Task: estimate the rSCAN result for a (11-20)-oriented trigonal GaAlNAs surface [P3m1, #156] (7.2 Å thick film).
Answer: E_vac − E_VBM 5.30 eV